Calculations on 2H-tungsten ditelluride with r2SCAN+rVV10 yield a per-axis rms displacement of W atoms from equilibrium at 298 K of 0.076 Å and a per-axis rms displacement of Te atoms from equilibrium at 298 K of 0.080 Å. With r2SCAN, we obtain for IrGeP (space group #31) a heat of formation of -0.54 eV/atom.